DFT results

At the r²SCAN level, C2 N6 Si1 Y2 [C2/m] (remark: doubtful: the cell and its end members may not have kept one structure) shows an energy relative to the composition-weighted average of Y₂C₃N₆ and Y₂Si₃N₆ in their C2/m forms of 262.7 meV per atom.